DFT results

Sr4CuAuBi2 in P4/nmm, 2 + 2 superlattice by r2SCAN -> direction-averaged hole mass mh (harmonic mean) 0.123 m₀
B2AsP in P-4m2, SL with (m, n) = (2, 2) by r2SCAN -> direction-averaged hole mass mh (harmonic mean) 0.248 m₀, median optical transition energy 6.205 eV
LaGdTa2O8 in P-1, 2 + 2 superlattice by PBEsol -> direction-averaged hole mass mh (harmonic mean) 2.060 m₀, maximum atom-resolved spin moment 6.785 μB
CdCN2 in R-3m by MS-PBEl (remark: doubtful) -> direction-averaged hole mass mh (harmonic mean) 0.713 m₀
BiSbO4 in I41/a by PBEsol -> direction-averaged hole mass mh (harmonic mean) 1.543 m₀
CuBSeS in P-4, SL with (m, n) = (2, 2) by PBEsol -> direction-averaged hole mass mh (harmonic mean) 0.537 m₀, G_VRH 58.27 GPa, E_Hill 149.2 GPa, median optical transition energy 4.853 eV, VRH Poisson's ratio 0.281, longitudinal sound speed in the polycrystalline material 6.131 km s⁻¹
ordered Mg0.5Zn0.5S0.25Se0.75 in P-421m, SL with (m, n) = (2, 2) by r2SCAN -> direction-averaged hole mass mh (harmonic mean) 0.490 m₀
ordered HfSi0.5Ge0.5O4 in I-4m2, SL with (m, n) = (1, 1) by r2SCAN -> direction-averaged hole mass mh (harmonic mean) 2.618 m₀
AgCuAlGaSe2Te2 in C2, SL with (m, n) = (1, 1) by r2SCAN -> direction-averaged hole mass mh (harmonic mean) 0.271 m₀
ordered CaMgTa0.5Nb0.5N3 in P1, SL with (m, n) = (2, 2) by r2SCAN -> direction-averaged hole mass mh (harmonic mean) 0.594 m₀
delafossite AgAlO2 in R-3m by r2SCAN+D3(BJ) (remark: doubtful) -> direction-averaged hole mass mh (harmonic mean) 1.128 m₀
Rh2PtTi2Al2 in R3m, SL with (m, n) = (1, 1) by r2SCAN-L -> direction-averaged hole mass mh (harmonic mean) 1.131 m₀
MgMnW2O8 in P-1, SL with (m, n) = (2, 2) by PBEsol (remark: not the ground state; doubtful) -> direction-averaged hole mass mh (harmonic mean) 1.490 m₀
TlRbLi2TeSe in Pm, SL with (m, n) = (2, 2) by PBEsol (remark: doubtful) -> direction-averaged hole mass mh (harmonic mean) 0.559 m₀
LaScAg2Cd2P4 in P3m1, SL with (m, n) = (1, 1) by PBEsol -> direction-averaged hole mass mh (harmonic mean) 0.174 m₀
ordered RbSr0.5Ca0.5As0.5P0.5 in Pmm2, SL with (m, n) = (1, 1) by SCAN -> direction-averaged hole mass mh (harmonic mean) 1.037 m₀
cubic perovskite KTaO3 by MS0 (remark: doubtful) -> direction-averaged hole mass mh (harmonic mean) 1.503 m₀
MgAs2 in I4122 by HSEsol -> direction-averaged hole mass mh (harmonic mean) 0.310 m₀
HfAuGa in F-43m by HLE16 (remark: doubtful) -> direction-averaged hole mass mh (harmonic mean) 0.666 m₀
ZrSnSe2S2 in P-4, SL with (m, n) = (2, 2) by PBEsol -> direction-averaged hole mass mh (harmonic mean) 1.047 m₀, G_VRH 6.18 GPa, E_Hill 15.86 GPa, VRH Poisson's ratio 0.284, longitudinal sound speed in the polycrystalline material 2.236 km s⁻¹, shear sound speed (polycrystalline) 1.229 km s⁻¹
Sr4AgAuO4F2 in C2/m by r2SCAN (remark: doubtful) -> direction-averaged hole mass mh (harmonic mean) 8.262 m₀
ordered AlSe0.5S0.5 in Cmme, SL with (m, n) = (2, 2) by PBEsol (remark: doubtful: the gap is so narrow that the bands may be inverted) -> direction-averaged hole mass mh (harmonic mean) 0.226 m₀
hexagonal β-CuCNS by r2SCAN -> direction-averaged hole mass mh (harmonic mean) 0.790 m₀
BiSbTe2Se2 in Cm, SL with (m, n) = (1, 1) by MVS -> direction-averaged hole mass mh (harmonic mean) 0.215 m₀
ordered Ba0.5Sr0.5TiO3 in Pmm2, SL with (m, n) = (2, 2) by r2SCAN (remark: doubtful) -> direction-averaged hole mass mh (harmonic mean) 1.325 m₀
scheelite-type CaMoO4 in I41/a by PBEsol (remark: doubtful) -> direction-averaged hole mass mh (harmonic mean) 2.087 m₀
Ag2ScInS4 in I-4, 1 + 1 superlattice by r2SCAN -> direction-averaged hole mass mh (harmonic mean) 2.089 m₀
SnSeS in P3m1, SL with (m, n) = (4, 4) by GLLB-SC -> direction-averaged hole mass mh (harmonic mean) 0.576 m₀
MgZnSn2Sb4 in P2221, 2 + 2 superlattice by r2SCAN -> direction-averaged hole mass mh (harmonic mean) 0.086 m₀
BaSbO3 in C2/m by r2SCAN (remark: doubtful) -> direction-averaged hole mass mh (harmonic mean) 0.603 m₀
NaBC in P63/mmc by r2SCAN (remark: doubtful) -> direction-averaged hole mass mh (harmonic mean) 0.533 m₀
ReAlSi in P4/nmm by r2SCAN-L (remark: doubtful) -> direction-averaged hole mass mh (harmonic mean) 0.299 m₀